Simulation summary

Compound; Symmetry; Case; Method; Remark; Result
Ag2AlTe3; Cc; Cl substituting for Te (site 3 of 3), 1 in 18; PBEsol; -; substitution energy -1.14 eV
Sc2W2C3; C2/m, monoclinic; (001) face, 10.3 Å film; r2SCAN+SOC; doubtful: it includes the strain energy of another functional's geometry; surface energy σ 2.26 J m⁻²
TaPtSi; P21/m, monoclinic; -; PBEsol; -; bulk modulus B0 217 GPa
Ba7Sr4Ca; -; slab cut parallel to the (10-10) plane, about 12 Å thick (on the ordered crystal's own axes), with K for the outermost Ba; HSE06; -; calculated E_gap 0.00 eV